First-principles data

[r²SCAN] orthorhombic Mg2ScPN4 (Pmn2_1, no. 31): pressure coefficient of the band gap dE_g/dP = 13.7 meV/GPa, calculated volume deformation potential of the band gap a_V = -2.09 eV, calculated change in the smallest direct energy gap per unit volumetric strain = -2.16 eV, bulk modulus under hydrostatic loading = 152 GPa
[r²SCAN] rhombohedral KYO2 (R-3m, no. 166): pressure coefficient of the band gap dE_g/dP = 2.4 meV/GPa, calculated volume deformation potential of the band gap a_V = -0.21 eV, bulk modulus under hydrostatic loading = 87.2 GPa
[r²SCAN] triclinic Cu2PdO4 (P-1, no. 2): pressure coefficient of the band gap dE_g/dP = 1.0 meV/GPa, calculated volume deformation potential of the band gap a_V = -0.16 eV, calculated change in the smallest direct energy gap per unit volumetric strain = -1.16 eV, volume dependence of the magnetic moment, ∂ln m/∂ln V = -0.22, bulk modulus under hydrostatic loading = 158 GPa
[r²SCAN] DyTiO3Cl (C2/m) (remark: 4f levels left out): pressure coefficient of the band gap dE_g/dP = 17.3 meV/GPa, calculated volume deformation potential of the band gap a_V = -1.72 eV, calculated change in the smallest direct energy gap per unit volumetric strain = -1.85 eV, bulk modulus under hydrostatic loading = 99.4 GPa
[r²SCAN+U+rVV10] CoPO3F·3H2O (P-1): pressure coefficient of the band gap dE_g/dP = 2.5 meV/GPa, calculated volume deformation potential of the band gap a_V = -0.11 eV, calculated change in the smallest direct energy gap per unit volumetric strain = -0.17 eV, volume dependence of the magnetic moment, ∂ln m/∂ln V = -0.01, bulk modulus under hydrostatic loading = 44.8 GPa
[r²SCAN+rVV10] monoclinic Tl2Ge2S5 (C2/c, no. 15): pressure coefficient of the band gap dE_g/dP = -123 meV/GPa, calculated volume deformation potential of the band gap a_V = 2.69 eV, bulk modulus under hydrostatic loading = 21.9 GPa
[r²SCAN] tetragonal LaAgPF (P4/nmm, no. 129): pressure coefficient of the band gap dE_g/dP = -28.0 meV/GPa, calculated volume deformation potential of the band gap a_V = 2.75 eV, calculated change in the smallest direct energy gap per unit volumetric strain = 2.48 eV, bulk modulus under hydrostatic loading = 98.4 GPa
[r²SCAN+rVV10] orthorhombic K2SiP2 (Ibam, no. 72): pressure coefficient of the band gap dE_g/dP = 16.1 meV/GPa, calculated volume deformation potential of the band gap a_V = -0.46 eV, calculated change in the smallest direct energy gap per unit volumetric strain = 0.21 eV, bulk modulus under hydrostatic loading = 28.4 GPa
[r²SCAN] trigonal GeSi3O8 (P3_221, no. 154): pressure coefficient of the band gap dE_g/dP = 61.9 meV/GPa, calculated volume deformation potential of the band gap a_V = -2.56 eV, calculated change in the smallest direct energy gap per unit volumetric strain = -2.63 eV, bulk modulus under hydrostatic loading = 41.4 GPa
[r²SCAN] trigonal YScCF2 (P3m1, no. 156): pressure coefficient of the band gap dE_g/dP = 3.0 meV/GPa, calculated volume deformation potential of the band gap a_V = -0.37 eV, calculated change in the smallest direct energy gap per unit volumetric strain = -0.21 eV, bulk modulus under hydrostatic loading = 122 GPa
[r²SCAN+rVV10] monoclinic NiBSe3 (C2/m, no. 12): pressure coefficient of the band gap dE_g/dP = -22.4 meV/GPa, calculated volume deformation potential of the band gap a_V = 0.74 eV, calculated change in the smallest direct energy gap per unit volumetric strain = 1.74 eV, bulk modulus under hydrostatic loading = 33.1 GPa
[r²SCAN+rVV10] MoTeSe (R3m): pressure coefficient of the band gap dE_g/dP = -85.6 meV/GPa, calculated volume deformation potential of the band gap a_V = 3.10 eV, calculated change in the smallest direct energy gap per unit volumetric strain = -1.02 eV, bulk modulus under hydrostatic loading = 36.2 GPa
[r²SCAN+rVV10] monoclinic CrO2F2 (P2_1/c, no. 14): pressure coefficient of the band gap dE_g/dP = -72.4 meV/GPa, calculated volume deformation potential of the band gap a_V = 1.40 eV, calculated change in the smallest direct energy gap per unit volumetric strain = 1.44 eV, bulk modulus under hydrostatic loading = 19.4 GPa
[r²SCAN+U] orthorhombic Ba2Co(SeO3)2Cl2 (Pnnm, no. 58): pressure coefficient of the band gap dE_g/dP = -12.3 meV/GPa, calculated volume deformation potential of the band gap a_V = 0.65 eV, calculated change in the smallest direct energy gap per unit volumetric strain = 0.39 eV, volume dependence of the magnetic moment, ∂ln m/∂ln V = -0.01, bulk modulus under hydrostatic loading = 53.3 GPa
[r²SCAN] monoclinic ZnBe2Se3 (Cc, no. 9): pressure coefficient of the band gap dE_g/dP = -28.0 meV/GPa, calculated volume deformation potential of the band gap a_V = 2.08 eV, calculated change in the smallest direct energy gap per unit volumetric strain = 1.87 eV, bulk modulus under hydrostatic loading = 74.3 GPa
[r²SCAN] orthorhombic CaZnHf2N4 (Cmcm, no. 63): pressure coefficient of the band gap dE_g/dP = -17.4 meV/GPa, calculated volume deformation potential of the band gap a_V = 2.97 eV, calculated change in the smallest direct energy gap per unit volumetric strain = 2.78 eV, bulk modulus under hydrostatic loading = 171 GPa
[r²SCAN] monoclinic Ce(TeO3)2 (P2_1/c, no. 14): pressure coefficient of the band gap dE_g/dP = 12.6 meV/GPa, calculated volume deformation potential of the band gap a_V = -0.55 eV, calculated change in the smallest direct energy gap per unit volumetric strain = -0.55 eV, bulk modulus under hydrostatic loading = 44.1 GPa
[r²SCAN+rVV10] triclinic CuPdCl4 (P-1, no. 2): pressure coefficient of the band gap dE_g/dP = -58.2 meV/GPa, calculated volume deformation potential of the band gap a_V = 0.95 eV, calculated change in the smallest direct energy gap per unit volumetric strain = 0.88 eV, volume dependence of the magnetic moment, ∂ln m/∂ln V = 0.09, bulk modulus under hydrostatic loading = 16.4 GPa
[r²SCAN+rVV10] monoclinic InCl3 (C2/m, no. 12): pressure coefficient of the band gap dE_g/dP = -36.3 meV/GPa, calculated volume deformation potential of the band gap a_V = 0.57 eV, calculated change in the smallest direct energy gap per unit volumetric strain = 1.09 eV, bulk modulus under hydrostatic loading = 15.7 GPa
[r²SCAN+rVV10] triclinic Tm2Te5O13 (P-1, no. 2) (remark: 4f levels left out): pressure coefficient of the band gap dE_g/dP = -33.0 meV/GPa, calculated volume deformation potential of the band gap a_V = 1.64 eV, bulk modulus under hydrostatic loading = 49.8 GPa
[r²SCAN+rVV10] monoclinic C3H7ClFN (P2_1/c, no. 14): pressure coefficient of the band gap dE_g/dP = 96.6 meV/GPa, calculated volume deformation potential of the band gap a_V = -1.48 eV, calculated change in the smallest direct energy gap per unit volumetric strain = -2.48 eV, bulk modulus under hydrostatic loading = 15.3 GPa
[r²SCAN] MgAl2SiN4 (I-42m): pressure coefficient of the band gap dE_g/dP = 3.4 meV/GPa, calculated volume deformation potential of the band gap a_V = -0.69 eV, calculated change in the smallest direct energy gap per unit volumetric strain = -0.31 eV, bulk modulus under hydrostatic loading = 202 GPa
[r²SCAN] tetragonal Al2CO (P-4m2, no. 115): pressure coefficient of the band gap dE_g/dP = 11.6 meV/GPa, calculated volume deformation potential of the band gap a_V = -1.84 eV, calculated change in the smallest direct energy gap per unit volumetric strain = -1.60 eV, bulk modulus under hydrostatic loading = 159 GPa
[r²SCAN+rVV10] monoclinic Tl2Cu2Hf3Se8 (C2/m, no. 12): pressure coefficient of the band gap dE_g/dP = -18.0 meV/GPa, calculated volume deformation potential of the band gap a_V = 0.63 eV, calculated change in the smallest direct energy gap per unit volumetric strain = 0.45 eV, bulk modulus under hydrostatic loading = 34.8 GPa
[r²SCAN+U] orthorhombic MnGaAlO4 (Cmcm, no. 63): pressure coefficient of the band gap dE_g/dP = -20.0 meV/GPa, calculated volume deformation potential of the band gap a_V = 2.95 eV, calculated change in the smallest direct energy gap per unit volumetric strain = 2.96 eV, volume dependence of the magnetic moment, ∂ln m/∂ln V = 0.07, bulk modulus under hydrostatic loading = 147 GPa
[r²SCAN] RhPSe (P21/c): pressure coefficient of the band gap dE_g/dP = 8.4 meV/GPa, calculated volume deformation potential of the band gap a_V = -1.22 eV, calculated change in the smallest direct energy gap per unit volumetric strain = -1.33 eV, bulk modulus under hydrostatic loading = 146 GPa
[r²SCAN] monoclinic CuInZrS3 (P2_1/m, no. 11): pressure coefficient of the band gap dE_g/dP = -23.2 meV/GPa, calculated volume deformation potential of the band gap a_V = 0.85 eV, calculated change in the smallest direct energy gap per unit volumetric strain = 0.56 eV, bulk modulus under hydrostatic loading = 36.7 GPa
[r²SCAN+rVV10] CdZnSe2 (P3m1): pressure coefficient of the band gap dE_g/dP = 39.3 meV/GPa, calculated volume deformation potential of the band gap a_V = -2.30 eV, calculated change in the smallest direct energy gap per unit volumetric strain = -2.30 eV, bulk modulus under hydrostatic loading = 58.4 GPa
[r²SCAN] monoclinic LaSc3S6 (P2_1/m, no. 11): pressure coefficient of the band gap dE_g/dP = -30.5 meV/GPa, calculated volume deformation potential of the band gap a_V = 2.50 eV, calculated change in the smallest direct energy gap per unit volumetric strain = 2.50 eV, bulk modulus under hydrostatic loading = 81.7 GPa
[r²SCAN+rVV10] Cs2CuCl4 (Pnma): pressure coefficient of the band gap dE_g/dP = -105 meV/GPa, calculated volume deformation potential of the band gap a_V = 1.76 eV, calculated change in the smallest direct energy gap per unit volumetric strain = 1.76 eV, volume dependence of the magnetic moment, ∂ln m/∂ln V = 0.04, bulk modulus under hydrostatic loading = 16.8 GPa; vs experimental value: bulk modulus 15 GPa
[r²SCAN] monoclinic LiMoO2(PO4) (P2_1/c, no. 14): pressure coefficient of the band gap dE_g/dP = 40.3 meV/GPa, calculated volume deformation potential of the band gap a_V = -2.12 eV, calculated change in the smallest direct energy gap per unit volumetric strain = -2.56 eV, bulk modulus under hydrostatic loading = 52.6 GPa
[r²SCAN+U] Co(SO4)2 (P1): pressure coefficient of the band gap dE_g/dP = -63.6 meV/GPa, calculated volume deformation potential of the band gap a_V = 1.95 eV, calculated change in the smallest direct energy gap per unit volumetric strain = 2.03 eV, volume dependence of the magnetic moment, ∂ln m/∂ln V = 0.05, bulk modulus under hydrostatic loading = 30.6 GPa